Relaxed structures from a DFT study of interstitial O near the interface of orthorhombic Hf0.5Zr0.5O2(100) on amorphous SiO2

They can include metastable forms and reference structures, such as a clean host or a free molecule. Learned potentials proposed many of the starting structures, and made any amorphous part.

A periodic cell (Hf25O175Si37Zr25, charge -2), relaxed in HSE06:
262
Lattice="11.3069 0 0 0.0483 11.343 0 0 0 25.8547" pbc="T T T"
O 0.775 1.091 0.018
O 3.118 5.926 0.029
O 8.732 5.957 0.018
O 6.695 1.053 0.224
O 5.158 7.59 0.151
O 9.882 7.961 0.214
O 7.437 8.884 0.191
O 5.346 4.271 0.346
O 0.086 10.105 0.273
O 2.651 10.79 0.282
O 0.593 6.79 0.373
Hf 1.38 4.934 0.889
Hf 3.734 9.146 0.874
Zr 9.271 4.22 1.107
Zr 2.524 1.432 1.271
Hf 6.086 2.79 1.335
Hf 10.415 0.538 1.394
Zr 4.729 5.826 1.364
Hf 8.245 7.438 1.427
Zr 6.846 10.657 1.359
O 10.442 2.661 1.464
Zr 0.108 8.447 1.54
O 4.406 1.836 1.915
O 8.775 10.703 1.894
O 6.595 6.328 1.974
O 2.094 8.748 1.959
O 2.004 3.269 2.339
O 5.182 10.169 2.373
O 0.815 1.061 2.528
O 11.197 4.808 2.466
O 2.905 5.619 2.493
O 7.667 3.37 2.55
O 4.306 7.814 2.609
O 8.786 5.647 2.654
O 9.731 7.947 2.705
O 6.563 0.997 2.8
O 11.055 10.174 2.825
O 7.386 8.867 2.907
O 5.196 4.307 2.97
O 2.962 11.34 2.981
O 0.657 7.091 3.14
O 9.712 1.393 3.335
Zr 0.047 2.862 3.361
Zr 4.674 0.677 3.697
Zr 7.029 5.192 3.719
Zr 2.523 7.536 3.66
Zr 9.252 9.785 3.769
Hf 10.37 6.15 3.92
Hf 3.338 4.175 3.973
Hf 5.669 8.675 3.97
Hf 7.947 1.841 4.121
Hf 1.225 11.045 4.064
O 3.591 2.188 4.552
O 10.184 4.111 4.593
O 5.872 6.643 4.556
O 1.51 9.057 4.696
O 8.038 11.123 4.654
O 5.049 10.414 5.013
O 0.499 1.444 5.067
O 7.243 3.643 5.142
O 2.783 5.941 5.066
O 1.676 3.705 5.236
O 8.51 5.905 5.249
O 9.561 8.244 5.175
O 3.979 8.168 5.276
O 10.747 10.485 5.324
O 6.143 1.36 5.39
O 4.667 4.38 5.716
O 0.145 6.554 5.721
O 6.941 8.879 5.705
O 2.543 11.293 5.739
O 9.062 2.063 5.91
Zr 0.059 8.697 6.243
Zr 2.28 1.969 6.269
Zr 9.08 4.145 6.345
Zr 4.59 6.418 6.287
Zr 6.845 10.938 6.334
Hf 10.367 0.729 6.632
Hf 8.157 7.504 6.587
Hf 3.584 9.764 6.59
Hf 5.812 2.983 6.678
Hf 1.353 5.224 6.654
O 10.937 4.068 7.211
O 6.428 6.319 7.153
O 1.903 8.631 7.196
O 8.67 10.926 7.245
O 4.102 1.88 7.255
O 0.821 1.233 7.623
O 5.34 10.316 7.646
O 3.126 5.757 7.691
O 9.908 8.036 7.703
O 7.586 3.519 7.784
O 11.035 10.294 7.839
O 8.768 5.776 7.873
O 4.258 8.065 7.891
O 6.499 1.229 8.017
O 1.977 3.494 7.956
O 7.511 8.682 8.344
O 5.223 4.086 8.438
O 0.753 6.348 8.374
O 3.045 10.896 8.393
O 9.771 1.845 8.49
Zr 4.706 0.717 8.947
Zr 6.935 5.315 8.923
Zr 2.491 7.513 8.884
Zr 9.228 9.817 8.89
Zr 0.172 2.97 8.959
Hf 1.202 10.908 9.149
Hf 10.207 6.506 9.195
Hf 5.69 8.791 9.28
Hf 7.911 2.01 9.362
Hf 3.413 4.127 9.351
O 5.695 6.708 9.72
O 1.213 8.854 9.691
O 10.306 4.439 9.857
O 8.255 0.019 10.027
O 3.535 2.058 10.026
O 0.645 1.295 10.123
O 5.183 10.554 10.236
O 2.735 5.908 10.276
O 9.594 8.241 10.269
O 7.29 3.792 10.439
O 8.404 6.061 10.418
O 10.71 10.465 10.375
O 1.59 3.631 10.636
O 3.887 8.292 10.594
O 6.191 1.541 10.658
O 11.316 6.642 11.03
O 7.005 9.035 10.975
O 4.656 4.389 11.069
O 2.267 10.922 11.144
O 9.138 2.298 11.181
Zr 0.12 8.752 11.446
Zr 2.167 1.633 11.511
Zr 9.037 4.359 11.496
Zr 4.462 6.488 11.462
Hf 9.946 0.492 11.671
Zr 6.736 11.044 11.678
Hf 8.226 7.642 11.843
Hf 1.228 5.349 11.855
Hf 5.903 3.122 12.101
O 6.387 6.444 12.184
O 1.794 8.324 12.334
Hf 3.326 9.575 12.317
O 10.856 4.078 12.535
O 0.251 1.563 12.612
O 8.44 11.198 12.63
O 2.992 5.904 12.845
O 9.893 8.255 12.896
O 10.956 10.414 12.949
O 3.443 1.075 12.979
O 8.781 5.884 12.995
O 5.142 10.464 13.068
O 6.059 1.342 13.155
O 7.45 3.88 13.236
O 4.622 7.796 13.225
O 1.892 3.364 13.251
Si 0.282 2.951 13.405
O 4.534 3.504 13.584
Si 6.115 7.303 13.596
O 7.293 8.353 13.56
Si 4.764 0.569 13.769
O 0.791 5.923 13.793
Si 10.337 9.357 14.015
Si 7.822 5.218 14.137
O 2.713 9.93 14.215
Si 2.265 6.204 14.332
Si 3.157 3.593 14.365
O 6.517 6.091 14.645
O 0.298 8.819 14.845
O 11.102 2.757 14.884
O 9.199 9.651 15.124
O 2.887 4.961 15.176
O 2.507 7.51 15.229
Si 1.869 9.007 15.209
O 4.698 0.683 15.401
O 2.831 2.426 15.444
O 8.738 5.001 15.451
O 0.367 0.342 16.016
Si 11.097 1.831 16.198
Si 4.034 1.844 16.337
O 5.051 3.102 16.544
O 9.524 7.373 16.455
O 9.533 1.665 16.557
Si 9.211 8.965 16.597
Si 9.421 5.781 16.7
O 1.765 9.609 16.738
O 10.813 5.051 17.097
Si 0.515 10.539 17.183
O 0.563 2.68 17.334
O 7.763 9.158 17.348
O 7.471 2.967 17.41
O 10.424 9.71 17.392
O 3.527 1.43 17.822
Si 6.001 3.465 17.792
Si 8.747 2.134 17.877
O 8.572 5.516 18.025
Si 11.089 3.837 18.152
O 6.032 5.047 18.155
O 0.684 0.04 18.554
O 8.285 0.817 18.662
O 9.746 3.099 18.719
Si 7.062 8.88 18.802
Si 7.289 5.758 18.926
O 5.497 2.579 19.049
O 7.264 7.334 19.145
O 5.458 9.041 19.099
Si 4.114 1.773 19.309
O 0.649 4.327 19.392
O 1.399 6.832 19.739
O 7.804 9.86 19.843
O 4.366 0.362 20.02
O 0.706 9.321 19.957
Si 0.324 10.872 20.038
Si 8.532 11.286 20
O 7.466 5.053 20.348
O 10.07 11.033 20.302
O 3.27 2.624 20.401
Si 1.177 5.394 20.454
O 3.177 8.652 20.486
Si 1.63 8.19 20.589
Si 4.784 8.766 20.573
O 2.594 4.984 21.062
O 1.003 0.323 21.217
O 7.877 0.789 21.198
O 5.077 4.346 21.204
O 5.381 7.442 21.283
Si 3.593 3.811 21.498
Si 4.582 0.09 21.609
Si 6.605 4.587 21.627
O 5.214 9.939 21.607
O 0.154 5.573 21.695
O 7.277 3.221 22.107
O 1.052 7.978 22.087
O 5.551 1.214 22.22
Si 7.099 1.643 22.292
O 3.244 0.121 22.455
Si 1.692 0.471 22.666
O 6.632 5.73 22.766
Si 5.632 7 22.827
Si 0.5 6.652 22.872
O 3.476 3.464 23.063
O 1.506 1.951 23.247
O 4.239 6.63 23.515
O 7.723 1.303 23.7
O 6.341 8.19 23.68
O 1.753 6.206 23.758
O 10.524 6.796 23.817
O 1.185 10.755 23.758
Si 2.559 2.753 24.241
Si 3.002 6.856 24.55
O 2.864 8.375 25.044
Si 8.008 1.6 25.234
O 3.374 1.816 25.249
Si 6.079 8.649 25.193
O 1.794 3.732 25.256
Si 10.353 6.47 25.421
Si 1.215 10.95 25.358
O 9.311 0.818 25.61
O 5.362 10.05 25.569
O 10.779 4.833 25.694
O 7.946 3.132 25.776

A periodic cell (Hf25O174Si37Zr25), relaxed in r2SCAN:
261
Lattice="11.3069 0 0 0.0483 11.343 0 0 0 25.8547" pbc="T T T"
O 8.688 5.913 0.047
O 8.886 0.733 0.123
O 2.974 5.933 0.109
O 9.754 7.982 0.115
O 11.303 10.149 0.138
O 5.135 4.238 0.329
O 0.431 6.76 0.29
O 4.997 7.697 0.279
O 7.316 8.917 0.263
O 2.515 10.934 0.37
Zr 2.431 1.791 0.908
Hf 1.259 4.945 0.856
Hf 3.8 9.525 1.116
Zr 9.251 4.194 1.155
Zr 7.038 10.877 1.161
Hf 5.989 2.818 1.344
Zr 11.324 8.465 1.309
Hf 10.452 0.523 1.441
Zr 4.664 5.836 1.364
O 10.518 2.676 1.496
Hf 8.194 7.447 1.459
O 4.296 1.676 1.771
O 6.545 6.282 1.921
O 8.844 10.466 1.916
O 1.987 3.375 2.264
O 5.514 10.117 2.33
O 1.011 1.041 2.47
O 7.705 3.347 2.525
O 11.232 4.903 2.46
O 9.84 7.887 2.612
O 6.587 1.047 2.666
O 3.057 5.609 2.662
O 8.78 5.661 2.659
O 3.977 8.079 2.669
O 11.182 10.135 2.737
O 0.88 7.272 2.812
O 5.251 4.124 2.944
O 3.1 10.709 2.937
O 7.513 8.527 3.132
O 9.761 1.297 3.292
Zr 0.148 2.843 3.407
Zr 4.677 0.543 3.587
Zr 7.056 5.153 3.723
Zr 9.315 9.705 3.793
Hf 10.425 6.215 3.87
Zr 2.52 7.372 3.906
Hf 3.438 4.086 4.015
Hf 5.704 8.611 3.987
Hf 1.312 10.984 4.016
Hf 7.977 1.807 4.088
O 3.522 2.013 4.394
O 10.211 4.096 4.528
O 5.757 6.542 4.472
O 8.031 11.06 4.56
O 1.516 9 4.671
O 0.525 1.387 5.028
O 5.088 10.361 4.994
O 7.288 3.603 5.126
O 9.672 8.129 5.124
O 1.704 3.633 5.181
O 2.87 5.823 5.186
O 8.559 5.878 5.22
O 6.173 1.321 5.299
O 10.795 10.439 5.282
O 4.044 8.102 5.368
O 0.359 6.525 5.526
O 4.701 4.24 5.701
O 6.958 8.806 5.722
O 2.569 11.211 5.717
O 9.102 2.002 5.853
Zr 2.32 1.892 6.263
Zr 9.123 4.109 6.322
Zr 0.122 8.686 6.269
Zr 6.878 10.905 6.304
Zr 4.649 6.353 6.371
Hf 10.408 0.683 6.619
Hf 8.211 7.459 6.592
Hf 3.651 9.73 6.617
Hf 5.887 2.901 6.683
Hf 1.407 5.151 6.678
O 6.514 6.233 7.1
O 4.161 1.781 7.189
O 10.988 4.017 7.162
O 1.968 8.578 7.179
O 8.723 10.837 7.171
O 0.87 1.177 7.604
O 3.179 5.683 7.738
O 9.964 7.985 7.672
O 5.406 10.262 7.651
O 7.654 3.463 7.777
O 11.084 10.257 7.83
O 2.027 3.436 7.933
O 8.829 5.731 7.861
O 4.315 8.006 7.914
O 6.563 1.181 7.974
O 0.772 6.309 8.313
O 7.558 8.596 8.346
O 5.266 4.014 8.418
O 3.087 10.841 8.395
O 9.807 1.778 8.453
Zr 6.994 5.258 8.939
Zr 2.54 7.48 8.913
Zr 9.254 9.78 8.899
Zr 4.767 0.677 8.96
Zr 0.208 2.925 8.965
Hf 10.248 6.471 9.204
Hf 1.246 10.869 9.163
Hf 5.741 8.743 9.299
Hf 7.961 1.968 9.37
Hf 3.455 4.087 9.364
O 5.731 6.644 9.697
O 1.233 8.812 9.676
O 10.332 4.396 9.829
O 3.556 2.01 9.99
O 8.304 11.312 9.976
O 0.662 1.255 10.128
O 5.202 10.506 10.249
O 2.753 5.868 10.286
O 9.633 8.203 10.261
O 7.326 3.75 10.446
O 8.446 6.024 10.426
O 10.741 10.432 10.381
O 6.214 1.505 10.637
O 1.625 3.593 10.624
O 3.924 8.252 10.583
O 0.046 6.595 11.025
O 7.045 8.987 10.97
O 4.684 4.337 11.065
O 2.29 10.876 11.149
O 9.189 2.249 11.166
Zr 2.215 1.598 11.523
Zr 9.075 4.327 11.522
Zr 4.49 6.451 11.475
Zr 0.164 8.719 11.471
Hf 10.031 0.462 11.692
Zr 6.775 11.005 11.688
Hf 1.273 5.316 11.869
Hf 8.267 7.607 11.861
Hf 5.942 3.093 12.126
O 6.418 6.424 12.182
O 1.854 8.271 12.325
Hf 3.377 9.548 12.347
O 10.903 4.042 12.52
O 0.306 1.529 12.639
O 8.501 11.151 12.606
O 3.038 5.868 12.864
O 9.921 8.23 12.906
O 3.512 1.043 12.972
O 8.812 5.856 13.027
O 11.005 10.381 12.975
O 5.197 10.432 13.104
O 6.126 1.313 13.152
O 1.941 3.344 13.243
O 4.648 7.795 13.22
O 7.485 3.854 13.259
Si 0.33 2.931 13.417
O 4.577 3.478 13.599
Si 6.139 7.29 13.6
O 7.325 8.337 13.559
Si 4.83 0.552 13.791
O 0.82 5.904 13.792
Si 10.352 9.33 14.042
Si 7.842 5.199 14.177
O 2.72 9.913 14.212
Si 3.192 3.568 14.382
Si 2.294 6.18 14.351
O 6.518 6.072 14.646
O 11.141 2.781 14.894
O 0.314 8.768 14.856
O 9.202 9.639 15.137
O 2.907 4.933 15.194
O 2.544 7.494 15.234
Si 1.883 8.982 15.219
O 4.777 0.715 15.415
O 2.85 2.385 15.442
O 8.712 5.013 15.523
O 0.362 0.34 15.991
Si 11.091 1.829 16.194
Si 4.077 1.863 16.35
O 9.511 1.677 16.5
O 9.489 7.389 16.501
O 5.008 3.196 16.553
Si 9.187 8.986 16.635
O 1.775 9.603 16.736
Si 9.394 5.8 16.777
O 10.79 5.046 17.121
Si 0.524 10.541 17.164
O 7.456 3.086 17.293
O 0.538 2.662 17.358
O 7.748 9.201 17.409
O 10.422 9.733 17.398
O 3.613 1.407 17.837
Si 8.675 2.175 17.782
Si 6.006 3.584 17.765
Si 11.04 3.816 18.163
O 6.062 5.148 18.206
O 8.596 5.575 18.153
O 0.735 0.035 18.532
O 8.102 0.873 18.529
O 9.68 3.076 18.691
Si 7.008 8.953 18.862
O 5.543 2.692 19.035
Si 7.297 5.844 19.038
O 5.384 9.05 19.14
Si 4.203 1.826 19.302
O 7.274 7.426 19.262
O 0.565 4.304 19.43
O 1.203 6.882 19.717
Si 8.373 0.096 19.913
O 7.67 10.013 19.891
O 0.494 9.35 20.006
Si 0.226 10.928 19.983
O 4.611 0.481 20.069
O 9.978 11.211 20.141
O 3.252 2.65 20.341
Si 1.102 5.428 20.422
O 3.026 8.714 20.424
O 7.423 5.185 20.502
Si 1.48 8.235 20.568
Si 4.638 8.794 20.58
O 2.589 5.095 20.914
O 7.859 1.054 21.084
O 5.027 4.388 21.116
O 0.901 0.356 21.182
O 5.172 7.464 21.347
Si 3.534 3.894 21.373
Si 4.635 0.149 21.657
Si 6.48 4.687 21.714
O 5.053 9.931 21.666
O 0.181 5.527 21.753
O 0.977 7.991 22.097
O 3.216 0.353 22.332
Si 7.144 1.735 22.329
O 7.12 3.334 22.284
O 5.662 1.107 22.445
Si 1.652 0.562 22.576
O 6.296 5.772 22.909
Si 0.425 6.671 22.88
Si 5.407 7.127 22.917
O 3.359 3.633 22.969
O 1.383 2.052 23.141
O 8.004 1.401 23.648
O 3.993 7.062 23.694
O 1.261 10.81 23.701
O 10.381 6.759 23.754
O 6.251 8.244 23.762
O 1.618 6.348 23.909
Si 2.525 2.778 24.07
Si 2.787 7.054 24.791
O 3.355 1.702 24.919
Si 7.882 1.703 25.203
Si 10.225 6.421 25.348
Si 5.943 8.689 25.272
Si 1.162 11.011 25.29
O 1.881 3.531 25.398
O 10.744 4.764 25.62
O 2.516 8.441 25.635
O 5.227 10.124 25.579
O 0.593 1.138 25.752
O 6.444 1.197 25.848
O 7.885 3.211 25.777
